Computed values

Within r2SCAN+rVV10, Ni_4 cluster on the clean m-HfO<sub>2</sub>(-111) surface (lowest-energy structure found, unreacted with the surface) (remark: this method missed its lab check) is found to have an excess energy per atom relative to the bulk metal of 1.66 eV, a per-atom atomisation energy of the adsorbed cluster into gas-phase atoms, leaving the clean slab of 3.19 eV and a reaction energy for dissociation into adsorbed fragments of 2 and 2 atoms of 1.10 eV.